Simulation summary

Q: What does HSE06 give for Cd4ZnS5 (space group I-4m2) (-0.8% biaxial strain in the (001) plane)?
A: The strong optical absorption onset E_onset at 10 μm⁻¹ is 3.566 eV, the spectral reflectance at 589 nm is 17.57 %, the real part of the complex refractive index at 589 nm is 2.443, the real part of the complex refractive index at 193 nm is 3.030 and the optical constant k at λ = 193 nm is 1.186.

Q: What does PBEsol+U give for stannite-type Ag2S4SnZn?
A: The strong optical absorption onset E_onset at 10 μm⁻¹ is 1.911 eV, the spectral reflectance at 589 nm is 24.58 %, the real part of the complex refractive index at 589 nm is 2.827, the optical constant k at λ = 589 nm is 0.590, the real part of the complex refractive index at 193 nm is 2.202 and the optical constant k at λ = 193 nm is 1.819.

Task: estimate the r2SCAN result for Zn5SeTe4 (space group I-4).
Answer: strong optical absorption onset E_onset at 10 μm⁻¹ 2.901 eV, spectral reflectance at 589 nm 26.19 %, real part of the complex refractive index at 589 nm 3.083, optical constant k at λ = 589 nm 0.191, real part of the complex refractive index at 193 nm 1.984 and optical constant k at λ = 193 nm 2.372

Task: estimate the PBE0-1/3 result for CaSnC2O6 (space group R-3).
Answer: strong optical absorption onset E_onset at 10 μm⁻¹ 6.252 eV, spectral reflectance at 589 nm 7.518 %, real part of the complex refractive index at 589 nm 1.756, optical constant k at λ = 589 nm 0.000, real part of the complex refractive index at 193 nm 2.797 and optical constant k at λ = 193 nm 0.664

Q: What does PBEsol give for As2Cd (space group I4_122, no. 98) (+2% biaxial strain in the (110) plane)?
A: The strong optical absorption onset E_onset at 10 μm⁻¹ is 1.483 eV, the spectral reflectance at 589 nm is 51.03 %, the real part of the complex refractive index at 589 nm is 5.185, the optical constant k at λ = 589 nm is 2.026, the real part of the complex refractive index at 193 nm is 1.085 and the optical constant k at λ = 193 nm is 2.225.

Task: estimate the HSE06 result for PbSe2Zn (space group Pmc2_1, no. 26).
Answer: strong optical absorption onset E_onset at 10 μm⁻¹ 3.046 eV, spectral reflectance at 589 nm 22.32 %, real part of the complex refractive index at 589 nm 2.791, optical constant k at λ = 589 nm 0.000, real part of the complex refractive index at 193 nm 1.761 and optical constant k at λ = 193 nm 1.854

Task: estimate the PBEsol0 result for F3In2N3Sc2 (space group C2, no. 5).
Answer: strong optical absorption onset E_onset at 10 μm⁻¹ 4.212 eV, spectral reflectance at 589 nm 13.66 %, real part of the complex refractive index at 589 nm 2.173, optical constant k at λ = 589 nm 0.000, real part of the complex refractive index at 193 nm 2.323 and optical constant k at λ = 193 nm 1.185

Task: estimate the HSE06 result for orthorhombic Sb2Se3.
Answer: strong optical absorption onset E_onset at 10 μm⁻¹ 1.752 eV, spectral reflectance at 589 nm 46.77 %, real part of the complex refractive index at 589 nm 5.026, optical constant k at λ = 589 nm 1.206, real part of the complex refractive index at 193 nm 1.066 and optical constant k at λ = 193 nm 1.907
Measurements on it find a refractive index of 5.132 (at 633 nm, crystalline state, ellipsometry).